Calculations on C12H10O4S2 in P-1, #2 with r2SCAN+rVV10 yield a hull distance of 221 meV/atom, a cohesive energy of the solid of 5.02 eV atom⁻¹ and a density of 1.66 g/cm3.

With r2SCAN+rVV10, we obtain for Ba6S5I in C2/m, #12 an atomic volume of 33.8 Å³/atom.

With r²SCAN, we obtain for Al2FeCr3 in P4mm, #99 a volume scaling exponent of the magnetic moment of 1.54 and a K of 122 GPa.

Calculations on Nb3SnS6 in P6322, #182 with HSE06 yield a calculated E_g of 0.00 eV.

Calculations on BiK4H in Cmcm, #63 with r2SCAN shifted to the HSE06 gap + spin-orbit coupling yield a long-wavelength refractive index of 2.57, an ε_inf of 6.63, a refractive index n (λ = 589 nm) of 2.41, a long-wavelength Δn of 0.124, an optical anisotropy Δn (589 nm) of 0.410 and an E_onset (direct absorption, α = 1/μm) of 1.19 eV.

With HSE06, we obtain for AmCuFr2Br6 in Fm-3m, #225 a calculated E_g of 1.09 eV.

With HSE06, we obtain for vanadium tetraphosphide in C2/c, #15 a calculated E_g of 0.00 eV.

Calculations on La2Y3N4 in C2/m with r²SCAN yield a mean atoms-in-molecules (AIM) basin volume for La of 24.6 Å^3, a mean atoms-in-molecules (AIM) basin volume for Y of 15.6 Å^3 and a mean atoms-in-molecules (AIM) basin volume for N of 16.4 Å^3.

With r²SCAN, we obtain for Ga4Fe2Zr3 in C2/m, #12 a 44 component of the elastic stiffness tensor in Voigt notation of 72.6 GPa, a 55 component of the elastic stiffness tensor in Voigt notation of 44.1 GPa, a 66 component of the elastic stiffness tensor in Voigt notation of 95.5 GPa, a 15 component of the elastic stiffness tensor in Voigt notation of -12.6 GPa, a 25 component of the elastic stiffness tensor in Voigt notation of 18.3 GPa and a 35 component of the elastic stiffness tensor in Voigt notation of -32.4 GPa.

Calculations on Ni2CoCa4C5 in C2/m, #12 with r²SCAN yield an atomic volume of 15.6 Å³/atom.

With r²SCAN, we obtain for double perovskite IrNd2NaO6 an average iridium spin moment with its induced spin polarisation included of 2 Bohr magnetons.

With r2SCAN+rVV10, we obtain for Sr3Ge2As4 in C2/c, #15 a V_zz(Ge) of -5.67 ×10²¹ V/m², a germanium electric field gradient (EFG) asymmetry parameter of 0.64, a Ge quadrupolar coupling constant C_Q (absolute value) of 26.9 MHz and a frequency of the uppermost Ge NQR line of 4.32 MHz.